Computed values

We ran r2SCAN+rVV10 on La4AuAsSe2 (P2/m) and found that its N(EF) with SOC is 0.71 per eV per atom.

When Ba3Pt2Zn (Pnma) is calculated with r²SCAN, the N(EF) with SOC is 0.48 per eV per atom.

We ran r²SCAN on Ir1 La1 Y1 (C2/m, no. 12) and found that its N(EF) with SOC is 1.00 per eV per atom and its spin-orbit-corrected cohesive energy E_coh is 5.45 eV per atom.

We ran r²SCAN on Hg2 K1 (Imma, no. 74) and found that its N(EF) with SOC is 0.57 per eV per atom.

We ran r²SCAN on In3 Pt2 Sc2 Ti1 (Amm2, no. 38) and found that its N(EF) with SOC is 0.44 per eV per atom.

We ran r2SCAN+rVV10 on Be1 I1 La2 Ni1 (P6̄m2, no. 187) and found that its N(EF) with SOC is 0.52 per eV per atom.

We ran r²SCAN on BaAu10In2 (Fmmm) and found that its N(EF) with SOC is 0.26 per eV per atom.

When Cr1 Hf1 Li2 S4 (P2/m, no. 10) is calculated with r²SCAN, the N(EF) with SOC is 0.29 per eV per atom and the spin-orbit-corrected cohesive energy E_coh is 4.54 eV per atom.

We ran r²SCAN on Hf2MnFe (P4/mmm) and found that its N(EF) with SOC is 1.03 per eV per atom and its spin-orbit-corrected cohesive energy E_coh is 5.02 eV per atom.

When HfFe4In (F-43m) is calculated with r²SCAN, the N(EF) with SOC is 1.00 per eV per atom.

When Au2 C1 Hf4 N1 (P3̄m1, no. 164) is calculated with r²SCAN, the N(EF) with SOC is 0.53 per eV per atom.

When In1 Pt2 Sn1 Sr1 (P2₁/m, no. 11) is calculated with r²SCAN, the N(EF) with SOC is 0.41 per eV per atom.

When La2SbS (P-3m1) is calculated with r2SCAN+rVV10, the N(EF) with SOC is 0.43 per eV per atom.

When Ta3Ni2Si (Fd-3m) is calculated with r²SCAN, the N(EF) with SOC is 0.68 per eV per atom and the spin-orbit-corrected cohesive energy E_coh is 6.48 eV per atom.

When Ag3 Ba2 Ca1 Sn4 (P4̄m2, no. 115) is calculated with r²SCAN, the N(EF) with SOC is 0.62 per eV per atom.

When Ca1 Ir1 La2 Y1 (P4/mmm, no. 123) is calculated with r²SCAN, the N(EF) with SOC is 1.34 per eV per atom and the spin-orbit-corrected cohesive energy E_coh is 4.41 eV per atom.

We ran r²SCAN on V6WMn2 (C2/m) and found that its N(EF) with SOC is 0.74 per eV per atom and its spin-orbit-corrected cohesive energy E_coh is 4.71 eV per atom.

We ran r²SCAN on Au1 C2 Sn1 Ti4 (P6̄m2, no. 187) and found that its N(EF) with SOC is 0.60 per eV per atom.

When Ta4Ge2C (Pbam) is calculated with r²SCAN, the N(EF) with SOC is 0.34 per eV per atom.

We ran r2SCAN+rVV10 on Ag2 Ba3 Sb4 Zn2 (P3̄m1, no. 164) and found that its N(EF) with SOC is 0.04 per eV per atom.

When Al1 Au4 Ca2 Zn3 (P4̄m2, no. 115) is calculated with r²SCAN, the N(EF) with SOC is 0.41 per eV per atom.

When K2 Pu1 Te6 U2 (C2/m, no. 12) is calculated with r2SCAN+rVV10, the N(EF) with SOC is 0.40 per eV per atom.

We ran r²SCAN on Sc3 Sn2 Zn4 (C2/m, no. 12) and found that its N(EF) with SOC is 0.47 per eV per atom.

We ran r²SCAN on Sc3MnPt4 (P4/mmm) and found that its N(EF) with SOC is 0.51 per eV per atom and its spin-orbit-corrected cohesive energy E_coh is 5.61 eV per atom.

When Mg14AlBi (Amm2) is calculated with r²SCAN, the N(EF) with SOC is 0.34 per eV per atom.

We ran r²SCAN on In3Sn2 (Immm) and found that its N(EF) with SOC is 0.47 per eV per atom.

When Mo1 Nb1 Ta1 (Fmm2, no. 42) is calculated with r²SCAN, the N(EF) with SOC is 0.87 per eV per atom.

When Am7 O12 (R3̄, no. 148) is calculated with r²SCAN, the N(EF) with SOC is 0.55 per eV per atom.

We ran r²SCAN on Fe4 Ni15 Sb1 (P4/mmm, no. 123) and found that its N(EF) with SOC is 0.58 per eV per atom.

We ran r²SCAN on Mg1 Ni2 Ta1 (P4/mmm, no. 123) and found that its N(EF) with SOC is 0.67 per eV per atom and its spin-orbit-corrected cohesive energy E_coh is 4.73 eV per atom.

When Ca1 Pt1 Si3 Y1 (Imm2, no. 44) is calculated with r²SCAN, the N(EF) with SOC is 0.47 per eV per atom and the spin-orbit-corrected cohesive energy E_coh is 5.09 eV per atom.

When Am1 Ba2 Cu2 Nb1 O8 (P4/mmm, no. 123) is calculated with r²SCAN, the N(EF) with SOC is 0.23 per eV per atom.